Within r2SCAN, YbIrSi [Pnma] is found to have an imaginary part of the interband dielectric function at 0.5 eV of 58, an imaginary part of the interband dielectric function at 0.75 eV of 38, an imaginary part of the interband dielectric function at 1 eV of 28, an imaginary part of the interband dielectric function at 1.25 eV of 23, an imaginary part of the interband dielectric function at 1.5 eV of 20 and an imaginary part of the interband dielectric function at 2 eV of 15.
Sn2Zn4Ca3 [C2/m] was studied in r2SCAN, where its imaginary part of the interband dielectric function at 3 eV equals 9.2 and its imaginary part of the interband dielectric function at 5 eV equals 5.5.
Within r2SCAN, MoW3 [Immm] is found to have an imaginary part of the interband dielectric function at 3 eV of 23 and an imaginary part of the interband dielectric function at 5 eV of 23.
Within r2SCAN, AuAgSr2 [P21/m] is found to have an imaginary part of the interband dielectric function at 0.5 eV of 22, an imaginary part of the interband dielectric function at 0.75 eV of 39, an imaginary part of the interband dielectric function at 1 eV of 27, an imaginary part of the interband dielectric function at 1.25 eV of 16, an imaginary part of the interband dielectric function at 1.5 eV of 12 and an imaginary part of the interband dielectric function at 2 eV of 9.5.
Within r2SCAN, Pd2Ge [Pnma] is found to have an imaginary part of the interband dielectric function at 3 eV of 12 and an imaginary part of the interband dielectric function at 5 eV of 7.2.
Within r2SCAN, palladseite (Pd17Se15) is found to have an imaginary part of the interband dielectric function at 3 eV of 11 and an imaginary part of the interband dielectric function at 5 eV of 5.8.
Within r2SCAN+rVV10, InSb2Se [Cm] is found to have an imaginary part of the interband dielectric function at 3 eV of 18 and an imaginary part of the interband dielectric function at 5 eV of 5.8.
IrNi3Co2 [Cmmm] was studied in r2SCAN, where its imaginary part of the interband dielectric function at 0.5 eV equals 86, its imaginary part of the interband dielectric function at 0.75 eV equals 44, its imaginary part of the interband dielectric function at 1 eV equals 46, its imaginary part of the interband dielectric function at 1.25 eV equals 46, its imaginary part of the interband dielectric function at 1.5 eV equals 40 and its imaginary part of the interband dielectric function at 2 eV equals 29.
Ga2In2Ba [I4/mmm] was studied in r2SCAN, where its imaginary part of the interband dielectric function at 3 eV equals 15 and its imaginary part of the interband dielectric function at 5 eV equals 4.6.
Within r2SCAN, Pd2ScCa [P4/mmm] is found to have an imaginary part of the interband dielectric function at 3 eV of 5.1 and an imaginary part of the interband dielectric function at 5 eV of 9.4.
Mg3ScLa4 [P4/mmm] was studied in r2SCAN, where its imaginary part of the interband dielectric function at 0.5 eV equals 58, its imaginary part of the interband dielectric function at 0.75 eV equals 42, its imaginary part of the interband dielectric function at 1 eV equals 39, its imaginary part of the interband dielectric function at 1.25 eV equals 32, its imaginary part of the interband dielectric function at 1.5 eV equals 28 and its imaginary part of the interband dielectric function at 2 eV equals 19.
Within r2SCAN, Ca4Au2N [I4/mmm] is found to have an imaginary part of the interband dielectric function at 3 eV of 3.7 and an imaginary part of the interband dielectric function at 5 eV of 6.2.
Within r2SCAN, Sr3In9Ga2 [Immm] is found to have an imaginary part of the interband dielectric function at 0.5 eV of 95, an imaginary part of the interband dielectric function at 0.75 eV of 67, an imaginary part of the interband dielectric function at 1 eV of 52, an imaginary part of the interband dielectric function at 1.25 eV of 42, an imaginary part of the interband dielectric function at 1.5 eV of 31 and an imaginary part of the interband dielectric function at 2 eV of 24.
Fe2W [P63/mmc] was studied in r2SCAN, where its imaginary part of the interband dielectric function at 3 eV equals 22 and its imaginary part of the interband dielectric function at 5 eV equals 14.
Within r2SCAN, SnZr4 [Imma] is found to have an imaginary part of the interband dielectric function at 3 eV of 17 and an imaginary part of the interband dielectric function at 5 eV of 9.7.
SnZn2Sr2Si [P-6m2] was studied in r2SCAN, where its imaginary part of the interband dielectric function at 3 eV equals 11 and its imaginary part of the interband dielectric function at 5 eV equals 6.7.
Au2PdMg3 [P4/mmm] was studied in r2SCAN, where its imaginary part of the interband dielectric function at 0.5 eV equals 59, its imaginary part of the interband dielectric function at 0.75 eV equals 41, its imaginary part of the interband dielectric function at 1 eV equals 25, its imaginary part of the interband dielectric function at 1.25 eV equals 22, its imaginary part of the interband dielectric function at 1.5 eV equals 15 and its imaginary part of the interband dielectric function at 2 eV equals 12.
Within r2SCAN, OsTaZr [Imma] is found to have an imaginary part of the interband dielectric function at 0.5 eV of 24, an imaginary part of the interband dielectric function at 0.75 eV of 34, an imaginary part of the interband dielectric function at 1 eV of 42, an imaginary part of the interband dielectric function at 1.25 eV of 38, an imaginary part of the interband dielectric function at 1.5 eV of 37 and an imaginary part of the interband dielectric function at 2 eV of 26.
PtIrB [Fdd2] was studied in r2SCAN, where its imaginary part of the interband dielectric function at 0.5 eV equals 88, its imaginary part of the interband dielectric function at 0.75 eV equals 78, its imaginary part of the interband dielectric function at 1 eV equals 46, its imaginary part of the interband dielectric function at 1.25 eV equals 31, its imaginary part of the interband dielectric function at 1.5 eV equals 23 and its imaginary part of the interband dielectric function at 2 eV equals 17.
Within r2SCAN, YAlB4 [Pbam] is found to have an imaginary part of the interband dielectric function at 3 eV of 11 and an imaginary part of the interband dielectric function at 5 eV of 9.3.
Ga4ZnMg3 [C2/m] was studied in r2SCAN, where its imaginary part of the interband dielectric function at 3 eV equals 11 and its imaginary part of the interband dielectric function at 5 eV equals 2.4.
Within r2SCAN, Sr4Pd3Au [Pmm2] is found to have an imaginary part of the interband dielectric function at 0.5 eV of 16, an imaginary part of the interband dielectric function at 0.75 eV of 20, an imaginary part of the interband dielectric function at 1 eV of 21, an imaginary part of the interband dielectric function at 1.25 eV of 17, an imaginary part of the interband dielectric function at 1.5 eV of 15 and an imaginary part of the interband dielectric function at 2 eV of 13.
Au4Mg4Y3 [Immm] was studied in r2SCAN, where its imaginary part of the interband dielectric function at 0.5 eV equals 72, its imaginary part of the interband dielectric function at 0.75 eV equals 49, its imaginary part of the interband dielectric function at 1 eV equals 36, its imaginary part of the interband dielectric function at 1.25 eV equals 28, its imaginary part of the interband dielectric function at 1.5 eV equals 23 and its imaginary part of the interband dielectric function at 2 eV equals 15.
Within r2SCAN, AlCuMgCa [C2/m] is found to have an imaginary part of the interband dielectric function at 0.5 eV of 99, an imaginary part of the interband dielectric function at 0.75 eV of 53, an imaginary part of the interband dielectric function at 1 eV of 47, an imaginary part of the interband dielectric function at 1.25 eV of 24, an imaginary part of the interband dielectric function at 1.5 eV of 19 and an imaginary part of the interband dielectric function at 2 eV of 13.